First-principles data

| Crystal | Symmetry | Theory | Result |
|---|---|---|---|
| ThOs2 | Fd-3m | r²SCAN | principal component of the electric field gradient at the thorium site 0.00 ×10²¹ V/m² |
| Ca3Cu2Si4O14 | C2/c | r²SCAN | electron effective mass mn* (density of states) 6.8 m_0; effective density of states at the conduction band edge at 300 K 4.4e+20 per cm³; energy distance to the next-lowest conduction band with the same spin orientation 0.00 eV; energy of the opposite-spin conduction band minimum above the CBM 0.08 eV; mh* 20 m_0; valence band DOS mass 8.5 m_0 |
| monoclinic SrCuVTe₃ | No. 11 | r²SCAN+rVV10 | copper site moment -0.07 Bohr magnetons; vanadium site moment 2.24 Bohr magnetons |
| Sc5ZrAg4 | P4/mmm | r²SCAN | L* 73; CIE 1976 a* coordinate 2; CIE b* 3; C* value in CIELAB color space 4 |
| orthorhombic Yb₂HfH₈ | No. 44 | r²SCAN | electron effective mass mn* (density of states) 2.3 m_0; effective density of states at the conduction band edge at 300 K 8.6e+19 per cm³; spacing of the two lowest CBs 1.98 eV; mh* 5.5 m_0; valence band DOS mass 4.1 m_0; effective density of states in the valence band at 300 K 2.1e+20 per cm³ |
| V(CO3)2 | P-1 | r²SCAN+U+rVV10 | formation energy -1.70 eV atom⁻¹ |
| monoclinic NaFe₃(PO₄)₃ | No. 15 | r²SCAN+U | B/G 2.11; P-wave velocity VP 6.98 km/s; speed of sound (transverse waves) 3.76 km/s; average sound speed v_avg 4.20 km/s; Debye temperature 559 K; minimal lattice thermal conductivity (k_min) 1.6 W/m·K |
| triclinic K₂TaI₂Br₄ | No. 2 | r²SCAN+rVV10 | absolute local spin moment on Ta including SOC 0.58 Bohr magnetons |